Computed values

amorphous HfO2 with 6.7 OH per nm², reaction [C4H10O3Si]H* + HfCl4 → [C4H10O3Si]HfCl3* + HCl at a full inhibitor layer of butyltrihydroxysilane (bound by Si(nBu)(OH)3 + OH* → SiC4H11O3* + H2O; 4.2 per nm²), 1.19 nm² cell, gas at 10 Pa by transition-state theory on r2SCAN+rVV10 (remark: not checked against measurements; from a constrained structure, not a true saddle; one patch of a glass that a learned potential made; the products lie above the transition state; the reference layer relaxed to a lower form; with estimated vibrations) → log10 of the pre-exponential factor for the reaction from the adsorbed state in s⁻¹ at 250 °C 11.4, log10 of the rate constant from the adsorbed state in s⁻¹ at 250 °C 6.4, log10 of the reaction probability per impingement at T = 250 °C -5.9
bare TiN(100), reaction Y(MeCp)3 → C18H20Y* + H* (by C-H scission, on the surface's metal atoms; Y(MeCp)3 = tris(methylcyclopentadienyl)yttrium) at a full inhibitor layer of butanethiol (bound by BuSH → C4H9S* + ½ H2; 5.6 per nm²), 1.78 nm² cell by r2SCAN+rVV10 (remark: not checked against measurements; from a constrained structure, not a true saddle; the inhibitors move aside, over an unknown barrier; the reference layer relaxed to a lower form) → transition-state level, with the zero of energy at the separated reactants 4.97 eV, TS energy on the inhibited surface relative to that on the uninhibited surface, each at its best site 5.04 eV
bare Ru(0001), reaction [C4H8O3P]H* + RuO4 → [C4H8O3P]ORuO2(OH)* at a full inhibitor layer of butylphosphonic acid (bound by BuPO3H2 → PC4H10O3* + ½ H2; 5.7 per nm²), 1.57 nm² cell, gas at 10 Pa by transition-state theory on optB88-vdW//r2SCAN+rVV10 (remark: not checked against measurements; each molecule is taken to wait as the bound ion; the adsorbed precursor is ionized, so this holds only at about one per cell; the reference layer relaxed to a lower form; with estimated vibrations) → log10 of net reaction events per site per second at 350 °C, disregarding competing reactions -2.6
α-cristobalite SiO2(101) with 4.9 Cl per nm², reaction MoCl5 → MoCl4(Cl)* + Cl* (in which the surface's Si-Cl bond parts, with what it took from the surface in brackets), 1.63 nm² cell by optB88-vdW//r2SCAN+rVV10 (remark: not checked against measurements) → reaction energy to the adsorbed products, relative to the separated reactants -0.53 eV
clean copper (111) surface, dicobalt hexacarbonyl tert-butylacetylene adsorbed on a full inhibitor layer of aniline (bound by aniline → C6H6N* + ½ H2; 5.4 per nm²), less one molecule per cell,, 1.48 nm² surface unit cell by transition-state theory on optB88-vdW//r2SCAN+rVV10 (remark: not checked against measurements; with estimated vibrations) → activation energy of non-dissociative desorption at 250 °C (Arrhenius) 0.95 eV, log10 of the molecular desorption rate constant in s⁻¹ at 150 °C 7.6, log10 of the molecular desorption rate constant in s⁻¹ at 250 °C 9.8, log10 of the molecular desorption rate constant in s⁻¹ at 350 °C 11.2
wurtzite CoO(0001) with 5.7 bridging OH per nm² (a model of native cobalt oxide), tetrakis(dimethylamido)hafnium adsorbed on a full inhibitor layer of butylphosphonic acid (bound by BuPO3H2 → PC4H10O3* + H*; 2.8 per nm²), 1.40 nm² surface unit cell by transition-state theory on r2SCAN+rVV10 (remark: not checked against measurements; with estimated vibrations) → activation energy of non-dissociative desorption at 250 °C (Arrhenius) 0.87 eV, log10 A (s⁻¹), molecular desorption, 250 °C 19.1, log10 of the molecular desorption rate constant in s⁻¹ at 150 °C 8.8, log10 of the molecular desorption rate constant in s⁻¹ at 250 °C 10.8, log10 of the molecular desorption rate constant in s⁻¹ at 350 °C 12.1
OH-terminated amorphous Al<sub>2</sub>O<sub>3</sub> (7.2 OH nm⁻²), reaction C6H15Si* + H2 → C6H16Si + H* at a full inhibitor layer of butyl(dimethylamino)dimethylsilane (bound by SiMe2(nBu)(NMe2) + H* → SiC6H15* + C2H7N; 2.7 per nm²), supercell area 1.11 nm², p<sub>gas</sub> = 10 Pa by transition-state theory on optB88-vdW//r2SCAN+rVV10 (remark: r2SCAN+rVV10 missed its lab check on layers' densities and losses; one patch of a glass that a learned potential made; the slab has a lower form; with estimated vibrations) → log10 of net reaction events per site per second at 150 °C, disregarding competing reactions -25.4, log10 of net reaction events per site per second at 250 °C, disregarding competing reactions -20.1, log10 of net reaction events per site per second at 350 °C, disregarding competing reactions -16.5, log10 of net reaction events per site per second at 450 °C, disregarding competing reactions -13.8
bare W(110), reaction Ru(tmm)(CO)3 → C7H5O3Ru* + H* (by C-H scission; Ru(tmm)(CO)3 = tricarbonyl(trimethylenemethane)ruthenium) at a full inhibitor layer of butanethiol (bound by BuSH → C4H9S* + ½ H2; 6.1 per nm²), 1.48 nm² cell, gas at 10 Pa by transition-state theory on r2SCAN+rVV10 (remark: not checked against measurements; a structure isn't fully relaxed; from a constrained structure, not a true saddle; the final products' energy is unknown; with estimated vibrations) → log10 of net reaction events per site per second at 150 °C, disregarding competing reactions -50.4, log10 of net reaction events per site per second at 250 °C, disregarding competing reactions -41.4, log10 of net reaction events per site per second at 350 °C, disregarding competing reactions -35.3
native oxide of molybdenum, modeled as amorphous MoO<sub>3</sub> with 4.1 OH per nm², reaction Ru(PhEt)(Et-chd) → Ru(PhEt)* + Et-chd (Ru(PhEt)(Et-chd) = (1-ethyl-1,4-cyclohexadiene)(ethylbenzene)ruthenium), supercell area 1.46 nm², p<sub>gas</sub> = 10 Pa by transition-state theory on optB88-vdW//r2SCAN+rVV10 (remark: r2SCAN+rVV10 missed its lab check on sticking probabilities; a lower path may exist; an upper limit; from a constrained structure, not a true saddle; its electronic state is in doubt; one patch of a glass that a learned potential made; with estimated vibrations) → Arrhenius activation energy of the reaction from the adsorbed state at 250 °C 1.03 eV, log10 of the rate constant from the adsorbed state in s⁻¹ at 250 °C 3.1, log10 of the reaction probability per impingement at T = 250 °C 0.0
amorphous Si3N4 with 4.3 F and 4.3 NH per nm², reaction N-H* + Ru(PhEt)(Et-chd) → N-Ru(PhEt)(Et-chd·H)* (Ru(PhEt)(Et-chd) = (1-ethyl-1,4-cyclohexadiene)(ethylbenzene)ruthenium), 1.16 nm² cell, gas at 10 Pa by transition-state theory on r2SCAN+rVV10 (remark: this method missed its lab check on sticking probabilities; a lower path may exist; crowded by its periodic images; its edge-sharing tetrahedra may be unusually reactive; one patch of a glass that a learned potential made; the saddle may be that of another motion; the slab has a lower form; with estimated vibrations) → log10 of the pre-exponential factor for the reaction from the adsorbed state in s⁻¹ at 250 °C 12.6, log10 of the rate constant from the adsorbed state in s⁻¹ at 250 °C -3.7